DFT results

NbMoCSi (Pmn21) by SevenNet-0 (machine-learned potential) -> ΔE relative to the P3m1 ordered structure (14% unlike pairs) -38.59 meV per atom